r2SCAN+rVV10 gives the reaction C2H5S* → C2H5* + S* at a full inhibitor layer of diethyl sulfide (bound by Et2S → C2H5S* + C2H5*; 2.5 per nm²) on pristine Ru(0001) (supercell area of 1.57 nm²) a qB(reacting Ru, TS) from Bader charge analysis of 0.12 e, a qB(reacting C, TS) from Bader charge analysis of -0.14 e and a qB(reacting S, TS) from Bader charge analysis of -0.43 e. r2SCAN+rVV10 gives the reaction Ru(tmm)(CO)3 → Ru(tmm)(CO)2* + CO* (Ru(tmm)(CO)3 = tricarbonyl(trimethylenemethane)ruthenium) at a full inhibitor layer of aniline (bound by aniline → C6H6N* + ½ H2; 3.7 per nm²), less one molecule per cell, on bare Cu(110) (1.08 nm² cell) (remark: the inhibitors move aside, over an unknown barrier) a qB(reacting Ru, TS) from Bader charge analysis of 0.60 e and a qB(reacting C, TS) from Bader charge analysis of 0.88 e. r2SCAN+rVV10 predicts that the reaction Ru(dmbd)(CO)3 → Ru(dmbd)(CO)2* + CO* (Ru(dmbd)(CO)3 = tricarbonyl(2,3-dimethylbutadiene)ruthenium) on bare TiC(100) slab (supercell area of 1.21 nm²) has a qB(reacting Ru, TS) from Bader charge analysis of 0.74 e. r2SCAN+rVV10 predicts that the reaction RuCp2 → Ru(C5H5)* + C5H5* (RuCp2 = bis(cyclopentadienyl)ruthenium) on clean NiSi(010) facet (space group No. 62 in the Pnma setting, shortest lattice vector b) (supercell area of 1.13 nm²) (remark: a structure isn't fully relaxed; crowded by its periodic images; the slab has a lower form) has a qB(reacting Ru, TS) from Bader charge analysis of -0.12 e. r2SCAN+rVV10 gives the reaction Mo(NtBu)2(NMe2)2 → Mo(NtBu)2(NMe2)* + NMe2* (Mo(NtBu)2(NMe2)2 = bis(tert-butylimido)bis(dimethylamido)molybdenum) on model ruthenium native oxide, disordered RuO2 on Ru(0001), OH density 3.8 per nm² (supercell area of 1.57 nm²) (remark: one patch of a glass that a learned potential made) a qB(reacting Ru, TS) from Bader charge analysis of 1.47 e, a qB(reacting Mo, TS) from Bader charge analysis of 2.22 e and a qB(reacting N, TS) from Bader charge analysis of -1.02 e. r2SCAN+rVV10 gives the reaction Ru(EtCp)2 → Ru(EtCp)* + EtCp* (Ru(EtCp)2 = bis(ethylcyclopentadienyl)ruthenium) at a full inhibitor layer of (dimethylamino)trimethylsilane (bound by SiMe3(NMe2) → SiC5H14N* + ½ H2; 1.9 per nm²) on pristine Ir(111) (supercell area of 1.59 nm²) (remark: the inhibitors move aside, over an unknown barrier) a qB(reacting Ru, TS) from Bader charge analysis of 0.56 e. r2SCAN+rVV10 gives the reaction RuO4 → RuO3* + O* on W(110), with half a layer of O in threefold hollows (2×1) (1.13 nm² cell) (remark: other bonds change too) a qB(reacting Ru, TS) from Bader charge analysis of 1.38 e and a qB(reacting O, TS) from Bader charge analysis of -1.13 e.